DFT results

AuCu3Sn4 [C2], +0.5% biaxial strain in the (001) plane; r2SCAN; longest Au bond length in the first coordination shell 2.822 angstrom; lattice strain Δd/d_0 of the (001) planes -0.488 %
AuCuSn8 [C222], -2% uniaxial strain along [100]; PBEsol; longest Au bond length in the first coordination shell 2.873 angstrom; avg. transverse strain ε_T 0.789 %